Relaxed structures from a DFT study of these cases:
- a Ga vacancy with added 2 H near the interface of Al2SiO5 on GaN(0001)
- a Ga vacancy near the interface of Al2SiO5 on GaN(0001)

They can include metastable forms and reference structures, such as a clean host or a free molecule. Learned potentials proposed many of the starting structures, and made any amorphous part.

A periodic cell (Al30Ga74H6N75O76Si15, charge +2, net moment 1 μB), relaxed in HSE06:
276
Lattice="11.4785 0 0 -0.4415 11.47 0 0.5053 -0.5656 23.5528" pbc="T T T"
N 4.979 6.281 0.013
N 3.601 0.925 0.052
N 0.487 1.664 0.101
N 2.712 3.963 0.118
N 8.091 5.543 0.101
N 10.294 7.835 0.087
N 7.247 8.597 0.082
N 0.999 10.127 0.08
N 9.394 10.866 0.103
Ga 8.473 0.705 0.536
Ga 5.4 1.492 0.5
Ga 7.593 3.735 0.594
Ga 4.531 4.504 0.587
Ga 1.427 5.297 0.648
Ga 9.883 6.006 0.645
Ga 3.638 7.529 0.564
Ga 5.859 9.827 0.59
Ga 2.819 10.558 0.626
Ga 2.264 2.192 0.719
Ga 10.725 3 0.711
Ga 6.709 6.817 0.657
Ga 0.591 8.325 0.689
Ga 8.954 9.074 0.745
Ga -0.32 11.377 0.75
N 8.485 0.683 2.509
N 5.409 1.446 2.487
N 5.855 9.888 2.548
N 2.308 2.19 2.644
N 10.711 2.981 2.644
N 7.614 3.735 2.554
N 4.527 4.488 2.565
N 1.432 5.294 2.603
N 9.835 6.034 2.605
N 6.737 6.809 2.617
N 3.621 7.562 2.56
N 0.566 8.329 2.624
N 2.763 10.619 2.587
N 8.966 9.098 2.661
N -0.333 11.378 2.668
Ga 6.726 0.193 3.185
Ga 3.661 0.924 3.217
Ga 8.929 2.459 3.203
Ga 5.846 3.22 3.179
Ga 2.76 3.997 3.204
Ga 8.057 5.52 3.213
Ga 4.951 6.284 3.171
Ga 7.17 8.609 3.21
Ga 4.09 9.343 3.192
Ga 0.548 1.695 3.281
Ga 11.155 4.771 3.256
Ga 1.889 7.06 3.255
Ga 10.282 7.811 3.265
Ga 1.011 10.109 3.266
Ga 9.365 10.894 3.251
N 6.734 0.201 5.148
N 5.848 3.221 5.142
N 4.947 6.286 5.138
N 3.645 0.93 5.186
N 0.554 1.693 5.228
N 8.947 2.451 5.163
N 2.748 3.992 5.171
N 11.152 4.765 5.208
N 8.047 5.514 5.186
N 1.877 7.064 5.207
N 10.271 7.818 5.222
N 7.17 8.634 5.156
N 4.081 9.359 5.162
N 0.993 10.11 5.222
N 9.379 10.892 5.199
Ga 4.523 4.504 5.742
Ga 6.714 6.833 5.71
Ga 11.584 -0.09 5.849
Ga 8.494 0.68 5.822
Ga 5.404 1.451 5.804
Ga 2.324 2.211 5.822
Ga 10.706 2.976 5.812
Ga 7.614 3.712 5.78
Ga 1.446 5.277 5.819
Ga 9.811 6.03 5.821
Ga 3.657 7.572 5.777
Ga 8.937 9.104 5.814
Ga 5.835 9.894 5.792
Ga 2.759 10.619 5.836
Ga 0.559 8.331 5.862
N 6.616 7.195 7.588
N 7.645 3.595 7.737
N 4.496 4.408 7.699
N 3.595 7.647 7.737
N 11.584 -0.087 7.821
N 8.51 0.645 7.792
N 5.379 1.465 7.77
N 2.315 2.213 7.801
N 10.727 2.977 7.776
N 1.456 5.29 7.787
N 9.813 6.011 7.779
N 0.561 8.331 7.836
N 8.972 9.121 7.777
N 5.79 9.997 7.751
N 2.731 10.621 7.816
H 4.883 5.283 8.06
H 4.334 7.041 8.08
Ga 6.716 0.245 8.411
Ga 3.633 0.927 8.416
Ga 0.548 1.694 8.413
Ga 8.997 2.398 8.396
Ga 5.853 3.223 8.375
Ga 2.75 4.001 8.41
Ga 11.181 4.757 8.396
Ga 8.155 5.291 8.44
Ga 1.899 7.059 8.446
Ga 10.252 7.808 8.41
Ga 7.163 8.816 8.374
Ga 4.087 9.384 8.437
Ga 0.975 10.126 8.486
Ga 9.393 10.868 8.464
N 6.527 6.268 8.551
N 5.819 3.253 10.338
N 7.145 8.605 10.294
N 6.708 0.203 10.386
N 3.624 0.906 10.4
N 0.512 1.687 10.385
N 8.994 2.44 10.371
N 2.764 3.995 10.373
N 11.224 4.759 10.364
N 8.182 5.415 10.374
N 1.97 7.06 10.413
N 10.31 7.794 10.363
N 4.095 9.292 10.393
Ga 6.73 6.721 10.548
N 0.946 10.154 10.506
N 9.324 10.84 10.458
O 4.888 6.228 10.828
Ga 2.281 2.199 10.908
Ga 7.623 3.687 10.868
Ga 9.88 6.022 10.929
Ga 8.468 0.692 11.002
Ga 5.371 1.453 10.961
Ga 10.733 3.009 11.013
Ga 1.485 5.291 11.002
Ga 0.588 8.311 10.982
Ga 8.899 8.999 11.043
Ga 5.85 9.861 10.981
Ga 11.483 -0.05 11.101
Ga 4.49 4.429 11.104
Ga 2.772 10.58 11.075
Ga 3.656 7.601 11.219
H 8.918 8.676 12.545
O 7.48 3.751 12.722
O 6.949 6.535 12.65
O 2.182 2.109 12.77
O 9.766 5.649 12.774
O 0.948 8.046 12.797
O 5.814 9.841 12.804
O 3.088 10.247 12.825
O 11.014 0.507 12.949
O 8.248 1.102 12.862
O 5.367 1.731 12.851
O 11.115 3.234 12.925
O 4.092 4.115 12.923
O 1.315 5.482 12.919
O 3.858 7.265 13.161
Al 8.059 5.311 13.326
Al 6.993 2.215 13.447
Al 11.215 4.915 13.496
Al 0.594 1.849 13.584
Al 3.767 2.083 13.664
Al 5.705 7.077 13.789
Al 2.238 6.716 13.906
Al 9.478 0.396 13.967
O 8.175 10.291 14.03
Si 0.375 8.684 14.184
Si 6.538 9.959 14.197
O 0.953 10.184 14.254
Si 2.585 10.608 14.298
Si 4.233 4.658 14.453
O 10.305 8.439 14.472
O 3.247 0.703 14.577
O 6.802 8.347 14.641
O 5.507 5.583 14.688
Al 8.691 8.834 14.917
O 8.443 5.054 14.993
O 7.112 2.442 15.106
O 4.045 3.155 15.13
O 2.975 5.495 15.128
O 1.14 7.547 15.134
O 0.703 1.835 15.281
O 11.118 5.291 15.25
O 5.953 10.896 15.33
O 9.61 0.864 15.582
O 3.193 9.89 15.609
Si 9.65 4.909 15.988
Al 0.085 6.798 16.531
O 8.722 9.339 16.509
Al 1.088 0.78 16.558
Si 6.627 2.502 16.59
O 9.997 3.437 16.633
O 5.264 1.611 16.819
Al 3.558 2.446 16.826
O 0.738 10.543 16.775
O 1.889 3.518 16.917
Al 6.154 -0.084 16.975
Al 2.836 5.091 17.024
O 9.719 6.216 16.987
O 2.732 0.918 17.245
Al 9.443 1.457 17.172
Al 2.81 10.579 17.184
O 6.713 3.901 17.306
Al 11.704 3.243 17.359
O 1.501 6.205 17.427
O 7.548 1.361 17.483
O 11.247 8.182 17.536
O 3.917 6.598 17.688
O 11.344 1.432 17.813
O 4.075 3.917 17.76
O 6.76 6.804 17.826
Si 0.495 9.496 17.988
Si 8.308 9.709 17.986
O 6.702 10.12 17.98
O 4.376 10.788 18.042
O 2.127 9.125 18.182
Al 8.479 6.713 18.324
O 9.432 -0.241 18.351
Si 5.333 6.876 18.547
Al 2.444 7.373 18.459
Al 5.603 4.09 18.65
O 11.311 4.094 18.825
O 8.598 8.409 18.887
O 9.187 2.477 19.001
O 8.854 5.223 19.241
Al 5.405 9.964 19.23
O 11.391 10.331 19.205
Al 10.863 0.257 19.257
O 4.907 8.269 19.267
Al 7.583 1.738 19.449
Si 9.836 3.991 19.453
O 5.375 5.583 19.583
O 6.235 2.818 19.671
O 7.097 0.17 20.108
O 2.088 6.966 20.054
O 10.733 0.948 20.927
O 10.25 3.684 21.071
O 5.351 9.994 21.064
O 7.85 2.175 21.274
O 1.473 2.569 21.345
O 2.334 4.736 21.337
O 9.388 7.265 21.342
O 1.774 -0.378 21.368
O 4.669 2.715 21.438
O 6.344 7.508 21.373
O 2.924 9.02 21.41
O 8.03 9.814 21.353
Si 6.311 2.996 21.523
O 6.739 4.54 21.52
O 0.297 6.013 21.484
Si 2.415 6.367 21.509
O 4.051 6.68 21.541
O 0.23 8.641 21.481
Si 6.757 10.765 21.505
Al 0.502 4.222 21.616
Al 5.665 5.889 21.553
Al 4.601 8.431 21.6
Al 9.55 2.14 21.682
Al 7.934 8.11 21.739
Al 0.886 0.999 21.799
Al 3.09 3.231 21.822
Si 10.88 7.3 21.882
Si 1.519 9.579 21.86
H 4.038 0.348 22.588
H 8.531 4.999 22.635
H 9.909 10.222 22.639
N 7.194 -0.348 23.265
N 6.366 2.682 23.407
N 2.316 6.521 23.396
N 9.5 1.929 23.518
N 11.687 4.159 23.531
N 4.636 8.741 23.536

A periodic cell (Al30Ga74H6N75O76Si15, charge +1), relaxed in HSE06:
276
Lattice="11.4785 0 0 -0.4415 11.47 0 0.5053 -0.5656 23.5528" pbc="T T T"
N 3.589 0.925 0.032
N 0.996 10.137 0.047
N 0.471 1.664 0.064
N 2.698 3.963 0.095
N 8.078 5.552 0.083
N 10.286 7.847 0.069
N 7.24 8.604 0.052
N 9.383 10.873 0.08
Ga 8.461 0.725 0.491
Ga 5.386 1.492 0.49
Ga 7.577 3.73 0.538
Ga 3.637 7.536 0.528
Ga 10.688 3.003 0.642
Ga 4.51 4.513 0.576
Ga 1.419 5.297 0.623
Ga 9.879 6.006 0.608
Ga 6.699 6.825 0.621
Ga 5.852 9.836 0.553
Ga 2.818 10.557 0.586
Ga 2.245 2.19 0.686
Ga 0.587 8.334 0.654
Ga 8.941 9.083 0.717
Ga -0.33 11.381 0.716
N 8.475 0.689 2.48
N 5.4 1.443 2.477
N 7.605 3.737 2.51
N 3.619 7.564 2.537
N 5.852 9.885 2.522
N 2.295 2.19 2.614
N 10.694 2.979 2.593
N 4.514 4.497 2.557
N 1.428 5.294 2.577
N 9.834 6.04 2.569
N 6.73 6.811 2.587
N 0.564 8.336 2.59
N 8.954 9.103 2.636
N 2.76 10.621 2.554
N -0.341 11.379 2.636
Ga 5.843 3.223 3.142
Ga 4.95 6.29 3.143
Ga 6.72 0.189 3.161
Ga 3.648 0.926 3.189
Ga 0.531 1.701 3.243
Ga 8.916 2.466 3.165
Ga 2.747 3.995 3.174
Ga 11.147 4.765 3.206
Ga 8.057 5.519 3.161
Ga 1.881 7.061 3.215
Ga 10.278 7.818 3.223
Ga 7.163 8.604 3.183
Ga 4.085 9.348 3.155
Ga 1.008 10.117 3.23
Ga 9.355 10.901 3.217
N 6.725 0.186 5.131
N 8.929 2.464 5.129
N 5.845 3.228 5.108
N 2.741 3.99 5.14
N 8.063 5.518 5.124
N 4.96 6.293 5.134
N 7.166 8.608 5.141
N 4.08 9.359 5.127
N 3.637 0.935 5.157
N 0.543 1.697 5.194
N 11.151 4.758 5.158
N 1.868 7.059 5.167
N 10.273 7.83 5.176
N 0.996 10.121 5.185
N 9.371 10.895 5.167
Ga 4.515 4.507 5.698
Ga 6.74 6.809 5.691
Ga 3.648 7.571 5.724
Ga 11.58 -0.088 5.82
Ga 8.488 0.692 5.785
Ga 5.398 1.457 5.768
Ga 2.314 2.211 5.8
Ga 10.691 2.976 5.778
Ga 7.605 3.735 5.75
Ga 1.435 5.271 5.783
Ga 9.828 6.036 5.762
Ga 0.561 8.343 5.816
Ga 8.934 9.107 5.78
Ga 5.834 9.872 5.772
Ga 2.761 10.622 5.809
N 4.446 4.3 7.643
N 6.801 6.829 7.65
N 8.499 0.689 7.74
N 5.384 1.463 7.726
N 10.697 2.977 7.734
N 7.605 3.733 7.715
N 1.43 5.274 7.743
N 9.834 6.038 7.711
N 3.487 7.717 7.66
N 8.931 9.1 7.74
N 5.827 9.874 7.738
N 11.569 -0.096 7.789
N 2.301 2.203 7.78
N 0.565 8.36 7.778
N 2.749 10.623 7.784
H 5.867 6.547 7.934
Ga 6.726 0.2 8.344
Ga 8.079 5.513 8.307
Ga 3.64 0.932 8.413
Ga 0.515 1.692 8.392
Ga 8.944 2.469 8.373
Ga 5.865 3.224 8.391
Ga 2.698 3.998 8.425
Ga 11.144 4.755 8.357
Ga 1.842 7.037 8.419
Ga 10.266 7.826 8.355
Ga 7.164 8.616 8.361
Ga 9.354 10.872 8.419
Ga 4.088 9.376 8.457
Ga 0.989 10.141 8.47
H 4.757 6.215 9.512
N 8.062 5.546 10.227
N 6.707 0.226 10.267
N 8.944 2.493 10.334
N 5.81 3.268 10.324
N 11.162 4.756 10.307
N 1.885 7.052 10.339
N 10.294 7.811 10.288
N 7.129 8.566 10.292
N 3.636 0.917 10.382
N 0.496 1.692 10.354
N 2.729 4.005 10.379
N 4.065 9.297 10.394
N 9.303 10.858 10.399
N 4.905 6.252 10.518
N 0.972 10.174 10.48
Ga 2.275 2.194 10.897
Ga 7.6 3.793 10.868
Ga 9.827 6.04 10.854
Ga 6.734 6.783 10.898
Ga 0.558 8.331 10.945
Ga 5.841 9.887 10.912
Ga 8.436 0.716 10.966
Ga 5.401 1.457 10.951
Ga 10.696 3.005 10.983
Ga 1.416 5.3 10.991
Ga 8.904 9.021 10.995
Ga 11.478 -0.062 11.05
Ga 4.479 4.457 11.106
Ga 2.8 10.598 11.122
Ga 3.584 7.561 11.185
H 8.999 8.646 12.477
O 6.004 10.355 12.615
O 7.563 3.829 12.709
O 9.784 5.668 12.691
O 6.838 6.401 12.676
O 0.913 8.189 12.741
O 8.34 1.086 12.83
O 5.447 1.824 12.802
O 2.226 2.084 12.752
O 11.078 0.378 12.898
O 11.101 3.156 12.881
O 4.138 4.147 12.949
O 1.17 5.445 12.882
O 3.53 7.093 12.941
O 3.285 10.416 12.881
Al 7.108 2.26 13.426
Al 0.607 1.775 13.525
Al 11.116 4.825 13.507
Al 8.192 5.429 13.514
Al 3.854 2.219 13.624
Al 2.147 6.611 13.846
Al 9.497 0.183 13.887
O 8.138 10.089 14.003
Si 6.454 10.076 14.099
Si 0.535 8.804 14.18
Al 6.351 7.034 14.287
O 1.33 10.177 14.45
Si 2.862 10.77 14.382
Si 4.279 4.738 14.484
O 10.48 8.873 14.478
O 3.445 0.867 14.637
O 8.123 7.024 14.614
O 5.947 8.642 14.607
O 5.562 5.586 14.839
O 8.796 4.47 14.861
Al 8.825 8.627 14.853
O 7.109 2.405 15.094
O 2.955 5.487 15.132
O 1.139 7.523 15.074
O 6.48 -0.292 15.168
O 0.784 1.724 15.194
O 4.092 3.226 15.157
O 11.203 5.243 15.278
O 9.718 0.761 15.459
O 3.556 10.267 15.839
Si 9.775 4.753 16.04
Al 0.094 6.755 16.448
O 8.598 9.231 16.415
Al 1.083 0.842 16.584
Si 6.682 2.434 16.593
Al 5.617 -0.382 16.655
Al 3.65 2.399 16.783
O 5.32 1.513 16.853
O 10.109 3.373 16.869
O 0.778 10.594 16.884
Al 9.497 1.344 17.016
O 1.771 3.507 17
Al 2.773 5.036 17.005
O 9.697 6.113 16.957
O 6.603 3.885 17.233
O 2.707 0.982 17.308
O 1.463 6.188 17.431
O 11.162 8.166 17.388
Al 2.661 10.635 17.387
O 7.789 1.613 17.541
Al 11.708 3.24 17.719
O 3.889 6.602 17.712
O 4.012 3.884 17.769
O 6.706 6.774 17.752
Si 8.144 9.697 17.835
O 6.535 10.133 17.772
O 11.308 1.389 17.883
Si 0.399 9.432 17.968
O 9.375 -0.287 18.226
Al 8.43 6.731 18.234
O 2.027 9.056 18.189
O 4.215 10.796 18.21
Si 5.317 6.894 18.54
Al 2.414 7.33 18.459
Al 5.568 4.083 18.611
O 8.447 8.441 18.819
O 11.318 4.1 19.175
Al 5.441 10.057 19.221
O 11.251 10.197 19.206
Al 10.754 0.146 19.255
O 8.834 5.309 19.274
O 4.964 8.3 19.287
Al 7.542 1.727 19.401
O 9.165 2.543 19.471
O 5.379 5.582 19.566
O 6.202 2.815 19.653
Si 9.763 4.09 19.671
O 7.1 0.077 19.977
O 2.073 6.963 20.061
O 10.689 0.9 20.903
O 5.353 10.019 21.082
O 1.745 -0.374 21.312
O 1.421 2.568 21.318
O 10.126 3.819 21.299
O 2.326 4.725 21.321
O 9.395 7.3 21.312
O 7.663 1.974 21.354
O 4.611 2.618 21.425
O 6.353 7.49 21.36
O 2.929 9.042 21.377
O 8.039 9.844 21.353
Al 9.439 2.144 21.53
Si 6.241 2.933 21.518
O 6.692 4.477 21.514
Al 5.664 5.871 21.515
O 0.301 6.03 21.486
Si 2.411 6.354 21.505
O 4.048 6.676 21.52
Al 4.608 8.432 21.531
O 0.235 8.648 21.464
Si 6.757 10.793 21.479
Al 0.465 4.231 21.577
Al 7.931 8.129 21.702
Al 0.833 0.991 21.759
Al 3.052 3.206 21.8
Si 1.521 9.591 21.824
Si 10.88 7.316 21.866
H 4.042 0.363 22.566
H 8.544 5.001 22.617
H 9.894 10.229 22.616
N 7.181 -0.345 23.254
N 9.47 1.931 23.429
N 6.317 2.688 23.425
N 2.315 6.523 23.38
N 11.693 4.17 23.519
N 5.476 5.715 23.545
N 4.631 8.74 23.502

A periodic cell (Al30Ga74H6N75O76Si15, charge +1, net moment 2 μB), relaxed in HSE06:
276
Lattice="11.4785 0 0 -0.4415 11.47 0 0.5053 -0.5656 23.5528" pbc="T T T"
N 3.586 0.926 0.033
N 0.993 10.138 0.048
N 0.468 1.665 0.065
N 2.696 3.964 0.096
N 8.074 5.553 0.085
N 10.283 7.847 0.07
N 7.237 8.604 0.055
N 9.38 10.874 0.081
Ga 8.458 0.726 0.493
Ga 5.383 1.492 0.491
Ga 7.574 3.73 0.539
Ga 3.634 7.537 0.529
Ga 10.685 3.004 0.643
Ga 4.508 4.514 0.577
Ga 1.416 5.298 0.624
Ga 9.876 6.007 0.608
Ga 6.696 6.825 0.623
Ga 5.848 9.837 0.554
Ga 2.815 10.559 0.587
Ga 2.242 2.191 0.687
Ga 0.584 8.335 0.655
Ga 8.939 9.084 0.719
Ga -0.333 11.382 0.717
N 8.471 0.69 2.481
N 5.396 1.444 2.478
N 7.602 3.737 2.51
N 3.614 7.565 2.539
N 5.847 9.887 2.523
N 2.292 2.191 2.615
N 10.69 2.981 2.594
N 4.51 4.498 2.558
N 1.425 5.296 2.579
N 9.83 6.041 2.569
N 6.725 6.811 2.589
N 0.56 8.337 2.591
N 8.95 9.104 2.637
N 2.755 10.623 2.554
N -0.345 11.381 2.637
Ga 5.839 3.224 3.143
Ga 4.944 6.291 3.145
Ga 6.716 0.19 3.163
Ga 3.645 0.928 3.19
Ga 0.528 1.702 3.244
Ga 8.913 2.467 3.167
Ga 2.743 3.996 3.175
Ga 11.143 4.766 3.207
Ga 8.053 5.519 3.159
Ga 1.877 7.063 3.217
Ga 10.273 7.818 3.224
Ga 7.158 8.605 3.181
Ga 4.08 9.35 3.158
Ga 1.004 10.118 3.23
Ga 9.351 10.901 3.218
N 6.721 0.187 5.132
N 8.926 2.464 5.131
N 5.842 3.229 5.11
N 2.737 3.991 5.141
N 8.056 5.516 5.123
N 4.944 6.298 5.137
N 7.158 8.609 5.139
N 4.073 9.365 5.129
N 3.633 0.938 5.157
N 0.54 1.698 5.195
N 11.146 4.76 5.16
N 1.861 7.063 5.169
N 10.265 7.83 5.178
N 0.99 10.123 5.184
N 9.366 10.895 5.169
Ga 4.511 4.508 5.699
Ga 6.72 6.805 5.681
Ga 3.629 7.587 5.732
Ga 11.575 -0.087 5.821
Ga 8.485 0.692 5.787
Ga 5.394 1.458 5.77
Ga 2.31 2.213 5.802
Ga 10.689 2.978 5.78
Ga 7.602 3.735 5.753
Ga 1.432 5.272 5.783
Ga 9.821 6.036 5.764
Ga 0.552 8.346 5.817
Ga 8.925 9.105 5.781
Ga 5.829 9.873 5.774
Ga 2.755 10.627 5.81
N 4.449 4.296 7.644
N 6.945 6.873 7.613
N 8.497 0.688 7.743
N 5.382 1.462 7.728
N 10.699 2.977 7.737
N 7.607 3.728 7.719
N 1.438 5.278 7.742
N 9.845 6.036 7.714
N 3.591 7.623 7.69
N 8.937 9.104 7.743
N 5.821 9.876 7.739
N 11.569 -0.095 7.79
N 2.301 2.202 7.781
N 0.571 8.358 7.777
N 2.748 10.619 7.783
H 4.307 6.952 7.953
Ga 6.721 0.2 8.347
Ga 8.093 5.492 8.326
Ga 3.639 0.925 8.412
Ga 0.517 1.692 8.393
Ga 8.946 2.465 8.377
Ga 5.865 3.222 8.394
Ga 2.701 3.996 8.426
Ga 11.155 4.754 8.36
Ga 1.864 7.051 8.4
Ga 10.274 7.826 8.355
Ga 7.162 8.639 8.381
Ga 4.074 9.361 8.439
Ga 9.356 10.878 8.423
Ga 0.988 10.141 8.469
H 4.843 6.17 9.518
N 8.071 5.54 10.239
N 6.709 0.222 10.27
N 8.949 2.49 10.337
N 5.816 3.263 10.327
N 11.169 4.753 10.309
N 1.894 7.052 10.326
N 10.299 7.809 10.29
N 7.131 8.567 10.305
N 3.638 0.914 10.382
N 0.5 1.69 10.356
N 2.737 4.003 10.38
N 4.065 9.292 10.384
N 9.306 10.857 10.402
N 4.928 6.24 10.527
N 0.973 10.172 10.479
Ga 2.279 2.192 10.898
Ga 7.604 3.786 10.877
Ga 9.837 6.039 10.86
Ga 6.748 6.782 10.913
Ga 0.567 8.327 10.941
Ga 5.836 9.885 10.915
Ga 8.438 0.713 10.97
Ga 5.402 1.453 10.953
Ga 10.702 3.004 10.986
Ga 1.424 5.302 10.985
Ga 8.912 9.021 11.001
Ga 11.482 -0.063 11.053
Ga 4.487 4.45 11.114
Ga 2.803 10.593 11.119
Ga 3.593 7.552 11.17
H 9.006 8.64 12.481
O 6.004 10.349 12.618
O 7.567 3.826 12.716
O 9.793 5.665 12.697
O 6.855 6.403 12.689
O 0.923 8.185 12.737
O 8.343 1.084 12.834
O 5.451 1.821 12.804
O 2.231 2.083 12.753
O 11.082 0.377 12.9
O 11.106 3.155 12.883
O 1.178 5.444 12.877
O 3.538 7.083 12.927
O 3.289 10.415 12.878
O 4.144 4.141 12.954
Al 7.11 2.256 13.43
Al 0.612 1.774 13.527
Al 11.127 4.823 13.508
Al 8.202 5.426 13.522
Al 3.858 2.218 13.626
Al 2.155 6.611 13.838
Al 9.502 0.182 13.891
O 8.143 10.087 14.003
Si 6.459 10.073 14.102
Si 0.542 8.801 14.177
Al 6.364 7.031 14.3
O 1.335 10.173 14.448
Si 2.866 10.768 14.38
Si 4.285 4.737 14.488
O 10.487 8.872 14.473
O 3.449 0.865 14.637
O 8.135 7.022 14.629
O 5.955 8.639 14.614
O 5.567 5.584 14.844
O 8.798 4.466 14.87
Al 8.833 8.628 14.856
O 7.111 2.403 15.097
O 2.959 5.488 15.131
O 1.146 7.519 15.07
O 6.486 -0.294 15.169
O 0.788 1.725 15.196
O 4.095 3.224 15.161
O 11.208 5.241 15.279
O 9.722 0.762 15.462
O 3.56 10.265 15.837
Si 9.782 4.751 16.044
Al 0.1 6.754 16.446
O 8.608 9.24 16.416
Al 1.088 0.844 16.586
Si 6.686 2.433 16.596
Al 5.621 -0.383 16.655
Al 3.656 2.398 16.787
O 5.324 1.511 16.856
O 10.114 3.373 16.876
O 0.783 10.596 16.883
Al 9.501 1.344 17.019
O 1.772 3.507 17.005
Al 2.776 5.036 17.006
O 9.704 6.111 16.961
O 6.605 3.885 17.236
O 2.712 0.982 17.31
O 1.466 6.188 17.431
O 11.167 8.167 17.381
Al 2.665 10.634 17.385
O 7.793 1.613 17.544
Al 11.711 3.241 17.728
O 3.892 6.602 17.713
O 4.015 3.884 17.771
O 6.709 6.774 17.751
Si 8.149 9.699 17.836
O 6.539 10.132 17.773
O 11.312 1.388 17.888
Si 0.402 9.432 17.964
O 9.377 -0.285 18.231
Al 8.433 6.731 18.234
O 2.03 9.056 18.187
O 4.218 10.795 18.209
Si 5.32 6.894 18.54
Al 2.417 7.33 18.459
Al 5.57 4.083 18.613
O 8.451 8.44 18.817
O 11.32 4.099 19.184
Al 5.443 10.057 19.222
O 11.254 10.195 19.204
Al 10.758 0.145 19.257
O 8.834 5.309 19.275
O 4.967 8.3 19.286
Al 7.542 1.726 19.404
O 9.165 2.543 19.475
O 5.381 5.584 19.567
O 6.202 2.815 19.655
Si 9.762 4.09 19.675
O 7.099 0.077 19.977
O 2.071 6.964 20.061
O 10.688 0.9 20.905
O 5.351 10.019 21.082
O 1.743 -0.373 21.313
O 1.42 2.568 21.319
O 10.122 3.82 21.303
O 2.324 4.726 21.322
O 9.392 7.3 21.314
O 7.661 1.973 21.356
O 4.609 2.619 21.426
O 6.35 7.491 21.362
O 2.926 9.041 21.378
O 8.036 9.844 21.354
Al 9.437 2.143 21.531
Si 6.239 2.934 21.519
O 6.69 4.477 21.516
Al 5.662 5.872 21.516
O 0.299 6.031 21.487
Si 2.409 6.355 21.505
O 4.046 6.677 21.52
Al 4.606 8.433 21.534
O 0.232 8.649 21.465
Si 6.755 10.794 21.481
Al 0.463 4.232 21.576
Al 7.929 8.13 21.705
Al 0.833 0.992 21.761
Al 3.05 3.207 21.801
Si 1.518 9.592 21.825
Si 10.877 7.317 21.867
H 4.04 0.364 22.567
H 8.54 5.001 22.619
H 9.89 10.23 22.617
N 7.178 -0.345 23.255
N 9.468 1.931 23.431
N 6.315 2.689 23.426
N 2.313 6.524 23.38
N 11.691 4.17 23.52
N 5.473 5.716 23.546
N 4.628 8.741 23.503
